Calculated properties

Calculations on a Zn atom (bonded to 4 O; 2.54 Å from the defect) at interstitial H (charge +1; as a hydroxyl; nearest metals Zn at 2.4 Å, Zn at 2.5 Å, In at 2.7 Å, Ga at 2.7 Å and Zn at 2.8 Å) in amorphous InGaZnO4 (cooled at 3 K/ps) with DFT (r2SCAN) (remark: such values missed their lab check; a learned potential made the glass; includes a lasting rearrangement of the glass) yield a ⁶⁷Zn NMR quadrupolar coupling parameter C_Q of -15.8 MHz and an electric-field-gradient (EFG) asymmetry η of 0.67.